Computed values

Crystal & Space group & Case & Theory & Remark & Result & observed \\
\hline
In5AlN4As2 & P3m1, No. 156 & neutral vacant N site (Va_N) (site 1 of 4), supercell of 36 atoms & HSE06 & - & density of states within about 0.4 eV of the Fermi energy 0.157 states/eV per atom & - \\
Nb6WIr & Amm2, No. 38 & - & rev-vdW-DF2 & - & density of states within about 0.4 eV of the Fermi energy 0.677 states/eV per atom & - \\
Zr3TiSeTe7 & P3m1, No. 156 & I substitutional on Te (I_Te) (site 6 of 7), 1/21 substitution & r2SCAN+D3(BJ) & - & substitution energy E_sub -0.45 eV & - \\
Nb2WMo & P4/mmm & neutral Nb-on-W antisite, 32-atom cell & HSE06 & - & density of states within about 0.4 eV of the Fermi energy 0.622 states/eV per atom & - \\
Rh6Mg4InGa & I4/mmm & - & r2SCAN+SOC & - & density of states within about 0.4 eV of the Fermi energy 0.421 states/eV per atom & - \\
Ti3Cu2Al4 & C2/m & (110) surface, 11.2 Å film & r²SCAN & - & density of states within about 0.2 eV of the Fermi energy 0.683 states/eV per atom & - \\
ThCuAsO(100) slab & P4/nmm, No. 129 & thickness t = 7.9 Å & LDA & doubtful: it includes the strain energy of another functional's geometry & specific surface energy 1.50 J/m2 & - \\
MgZn2Se2Te(100) slab & Imm2, No. 44 & thickness t = 6.2 Å & HSE06 & - & conduction band minimum below the vacuum level 3.17 eV & - \\
Ca2Cr2O5 & Cm, No. 8 & Co substitutional on Cr (Co_Cr) (4-fold site), 1/8 substitution & HSE06 & not the ground state & substitution energy E_sub 0.70 eV & - \\
AgZrPO5 & C2/c, No. 15 & Ge substitutional on P (Ge_P), 1/4 substitution & MACE-MPA-0 (machine-learned potential) & - & substitution energy E_sub 3.06 eV & - \\
NbMo3Se6Te2 & P1, No. 1 & Bi substitutional on Te (Bi_Te) (next to 1 Mo and 2 Nb), 1/4 substitution & rVV10 & doubtful: it relaxed to a cell whose proportions differ from the given one's by over 8% & density of states within about 0.4 eV of the Fermi energy 0.266 states/eV per atom & - \\
InGa4AlSb6(010) slab & Cm, No. 8 & thickness t = 19.6 Å & PBEsol & - & conduction band minimum below the vacuum level 3.92 eV & - \\
Sc4RuIr3 & I4/mmm, No. 139 & - & r²SCAN & - & density of states within about 0.4 eV of the Fermi energy 0.286 states/eV per atom & - \\
Co5Ga6 & Immm, No. 71 & - & OFR2 & - & density of states within about 0.4 eV of the Fermi energy 0.517 states/eV per atom & - \\
Sr2Ni2As2N & C2/m, No. 12 & - & r²SCAN & - & cell parameter a 11.60 Å; b lattice parameter 3.970 Å; c 7.050 Å & - \\
ferroelectric LiNbO3 & R3c & Ge substituting for Nb, 1 in 8 & HSE06 & - & theoretical width of the largest electronic gap close to E_F 3.653 eV; theoretical occupied-unoccupied gap 0.554 eV; total spin magnetic moment of the cell 1 Bohr magnetons; highest spin magnetic moment among all atomic sites 0.261 Bohr magnetons & undoped LiNbO3 (R3c): band gap = 4.0 eV (approximate value) \\